DFT results

When α-zirconium diiodide (space group P2$_{1}$/m, monoclinic) is calculated with r²SCAN+D3(BJ) (remark: doubtful: the gap is so narrow that the bands may be inverted), the m$_{h}$* (harmonic average over directions) is 0.761 m_e.
When monoclinic Tl$_{2}$ReBr$_{6}$ (space group C2/m, monoclinic) is calculated with SCAN (remark: not the ground state; doubtful), the m$_{h}$* (harmonic average over directions) is 1.519 m_e.
When Ba6SbAsCl2Br4 (space group I4/mmm, #139) is calculated with DFT-r2SCAN, the m$_{h}$* (harmonic average over directions) is 0.354 m_e and the excess enthalpy over a mechanical mixture of P4/mmm Ba$_{3}$AsClBr$_{2}$ and P4/mmm Ba$_{3}$SbClBr$_{2}$ is -2.519 meV/atom.
When Ag2HgSiOTeSe2 (space group Cm) is calculated with BEEF-vdW (remark: doubtful: the gap is so narrow that the bands may be inverted), the m$_{h}$* (harmonic average over directions) is 0.669 m_e.
When tetragonal BeZnSn$_{2}$As$_{4}$ (space group I$\bar{4}$, tetragonal) is calculated with PBEsol+D3(BJ), the m$_{h}$* (harmonic average over directions) is 0.074 m_e.
We ran BLYP on monoclinic ordered Zn$_{0.375}$Cd$_{0.625}$S (space group Cm, monoclinic) and found that its m$_{h}$* (harmonic average over directions) is 0.419 m_e.
We ran rVV10 on triclinic In$_{2}$SiS$_{2}$Se (space group P$\bar{1}$, triclinic) and found that its m$_{h}$* (harmonic average over directions) is 0.602 m_e, its Voigt–Reuss–Hill shear modulus is 8.16 GPa, its isotropic Young's modulus in the Voigt–Reuss–Hill (VRH) scheme is 21.53 GPa and its ν$_{H}$ is 0.320.
When tetragonal Li$_{4}$La$_{3}$SbO$_{8}$ (space group I4mm, tetragonal) is calculated with DFT-HSE06, the m$_{h}$* (harmonic average over directions) is 0.192 m_e.
When Sr2Ag4TeS3 (space group Amm2) is calculated with DFT-r2SCAN, the m$_{h}$* (harmonic average over directions) is 0.728 m_e.
When triclinic BeCd$_{4}$SeS$_{4}$ (space group P1, triclinic) is calculated with DFT-r2SCAN, the m$_{h}$* (harmonic average over directions) is 0.387 m_e, the Voigt–Reuss–Hill shear modulus is 22.37 GPa, the isotropic Young's modulus in the Voigt–Reuss–Hill (VRH) scheme is 60.17 GPa, the excess enthalpy over a mechanical mixture of I$\bar{4}$ BeCd$_{4}$Se$_{5}$ and I$\bar{4}$ BeCd$_{4}$S$_{5}$ is 2.517 meV/atom, the ν$_{H}$ is 0.345 and the v$_{L}$ (polycrystal) is 4.465 km s⁻¹.
We ran r²SCAN+rVV10 on HgZn2Se3 (space group Cc) and found that its m$_{h}$* (harmonic average over directions) is 0.180 m_e.
We ran r²SCAN+rVV10 on rhombohedral CsLi$_{2}$BiBr$_{6}$ (space group R$\bar{3}$, rhombohedral) and found that its m$_{h}$* (harmonic average over directions) is 2.163 m_e.